Ti₃Sn (110) in Cmcm, orthorhombic, 15.0 Å thick film
functional: PBEsol
electronic DOS in a window of about ±0.2 eV centered on the Fermi energy: 1.269 states/eV per atom

RuPt₂Ni₂Al₅ in P4mm, tetragonal
functional: LDA
electronic DOS in a window of about ±0.2 eV centered on the Fermi energy: 0.370 states/eV per atom

AgCuSb in I4/mmm, (001) surface, 12.6 Å film
functional: BEEF-vdW
electronic DOS in a window of about ±0.2 eV centered on the Fermi energy: 0.391 states/eV per atom

Hf2TaNi in P4/mmm, (110) surface, 11.0 Å film
functional: r²SCAN
electronic DOS in a window of about ±0.2 eV centered on the Fermi energy: 0.931 states/eV per atom

BaNiRuGe2 in I-4m2
functional: PBEsol
electronic DOS in a window of about ±0.2 eV centered on the Fermi energy: 0.342 states/eV per atom
VRH shear modulus G: 40.93 GPa
Young's modulus E in the Hill approximation: 103.2 GPa
elastic stiffness coefficient c11: 141.4 GPa
elastic stiffness coefficient c12: 61.38 GPa
elastic stiffness coefficient c13: 55.31 GPa

CaPtAl₄ (110) in Cmcm, orthorhombic, 12.1 Å thick film
functional: vdW-DF-cx
electronic DOS in a window of about ±0.2 eV centered on the Fermi energy: 0.370 states/eV per atom

NiAgCu2Al6 in P3m1, (11-20) surface, 4.1 Å film
functional: LDA
electronic DOS in a window of about ±0.2 eV centered on the Fermi energy: 0.353 states/eV per atom

Sc₂SnO₂ (100) in I4/mmm, tetragonal, 7.1 Å thick film
functional: PBEsol
electronic DOS in a window of about ±0.2 eV centered on the Fermi energy: 0.266 states/eV per atom

IrRh3 in Pmmm
functional: HSEsol+SOC
electronic DOS in a window of about ±0.2 eV centered on the Fermi energy: 0.898 states/eV per atom
⟨vF⟩: 5.343 10⁵ m/s

TiCo₂Al, thin film exposing the (100) face, approximately 9 Å thick, indexed in the unit cell of the ordered structure
functional: HSE06
remark: doubtful: the cells may be in different spin or electronic states, so their differences needn't come from the stated change
electronic DOS in a window of about ±0.2 eV centered on the Fermi energy: 0.456 states/eV per atom

WPt₂ (001) in Cmcm, orthorhombic, 11.3 Å thick film
functional: MVS
electronic DOS in a window of about ±0.2 eV centered on the Fermi energy: 0.465 states/eV per atom

Ta₆W₅Mo (010) in Immm, orthorhombic, 20.4 Å thick film
functional: HSE06
electronic DOS in a window of about ±0.2 eV centered on the Fermi energy: 0.642 states/eV per atom